First-principles data

- orthorhombic Lu3SiC [Cmcm, #63]: DFT-r2SCAN density 9.46 g cm⁻³, energy above the lowest-energy combination of other phases 10 meV per atom, cohesive energy Ec 5.70 eV/atom, total DOS at the Fermi energy 0.38 per eV per atom
- rhombohedral PbAc2I2 [R-3m, #166]: r2SCAN+rVV10 E_form -1.4 eV/atom
- Tl3BSe3 [P21/m]: DFT-r2SCAN density 7.13 g cm⁻³, energy above the lowest-energy combination of other phases -9 meV per atom, cohesive energy Ec 3.26 eV/atom
- tetragonal Al2SiTe [I-42d, #122]: derived from a search for surface states (r2SCAN+rVV10) (remark: may differ on a face or cut of like energy) semilocal Eg(surface)/Eg(bulk) 69 %